Calculations on Mg<sub>Mo</sub> (site 1 of 2) in β′-MoO<sub>3</sub> (1 in 8) with PBEsol (remark: doubtful: the cell isn't fully relaxed) yield a substitution energy E<sub>sub</sub> of 7.31 eV.